Calculated properties

At the MS0 level, a slab model of the (110) surface of In1 Pt1 Zn1 (about 11 Å thick, with aluminum in place of the outermost indium) (remark: doubtful: the k-mesh, or the interpolation on it, may be too coarse) shows a WF of 4.42 eV.

According to DFT-PBEsol, the (11-20) surface of BaVF6 [R-3] (7.4 Å film) has a total magnetic moment per atom of 0.12 Bohr magnetons per atom.

According to DFT-HSE06, Mg4LaZn [Pmma] has a N(E) within ~0.4 eV of E_F of 0.437 states/eV per atom.

According to DFT-PBEsol, a neutral O monovacancy (next to 1 Ni) in tetragonal Ba2 Ni1 O4 [I4/mmm, No. 139] (35-atom supercell, referenced to the pure elements) has a formation energy of 0.73 eV.